Simulation summary

amorphous InGaZnO4 of low density (5.24 g/cm³), O atom (neighbours Ga at 1.83 Å (which has 4 O), Zn at 1.97 Å (3 O), In at 2.13 Å (5 O); 3.14 Å from the defect) at an O vacancy (charge +1; the missing O was bonded to 1 In, 1 Ga and 1 Zn; nearest metals Ga at 1.5 Å, Zn at 2.0 Å, In at 2.4 Å, Zn at 3.0 Å and In at 3.6 Å) by LAK on r²SCAN geometries (remark: not checked against measurements; a learned potential made the glass; this form is never the stable one in HSE06) => isotropic ¹⁷O hyperfine coupling -62.4 MHz, principal ¹⁷O hyperfine value (smallest in size) -50.0 MHz, principal ¹⁷O hyperfine value (middle in size) -50.8 MHz, principal ¹⁷O hyperfine value (largest in size) -86.5 MHz